crystal & space group & method & aggregate shear-wave velocity V$_{S}$ [km s⁻¹] & θ$_{D}$^el [K] \\
\hline
Na$_{4}$Cd$_{4}$P$_{2}$BiSb & Pm, monoclinic & PET-OMat-S (machine-learned potential) & 1.755 & 196.9 \\